First-principles data

Formula	Symmetry	Method	Mean distance from the Cr site to its 6 nearest neighbours [Å]
Ta2Nb2CrN5	C2/m	DFT (PBEsol)	2.098